Ba₂Nb₂O₇ in C2/m, No. 12, absolute temperature 300 K by r2SCAN -> frequency below which heat is carried (50%) 38 cm-1, frequency below which heat is carried (90%) 183 cm-1
ZnBe3Se4 in P-43m, at 600 K by r2SCAN -> frequency below which heat is carried (50%) 61 cm-1, frequency below which heat is carried (90%) 158 cm-1
Cu2Ge2AsP3 in C2, at 600 K by r2SCAN -> frequency below which heat is carried (50%) 47 cm-1, frequency below which heat is carried (90%) 106 cm-1
SbBO₄ in I4₁/amd, No. 141, absolute temperature 300 K by r2SCAN -> frequency below which heat is carried (50%) 102 cm-1, frequency below which heat is carried (90%) 274 cm-1
BaNdInO₄ in P2₁/c, No. 14, absolute temperature 300 K by r2SCAN -> frequency below which heat is carried (50%) 39 cm-1, frequency below which heat is carried (90%) 205 cm-1
CsTi₂Cl₇ in P2/c, No. 13, absolute temperature 300 K by r2SCAN+U+rVV10 -> frequency below which heat is carried (50%) 31 cm-1, frequency below which heat is carried (90%) 170 cm-1
LaSb₅O₁₂ in R3̄m, No. 166, absolute temperature 600 K by r2SCAN -> frequency below which heat is carried (50%) 52 cm-1, frequency below which heat is carried (90%) 283 cm-1
Ba₂ZnRhO₆ in Fm3̄m, No. 225, absolute temperature 300 K by r2SCAN -> frequency below which heat is carried (50%) 79 cm-1, frequency below which heat is carried (90%) 274 cm-1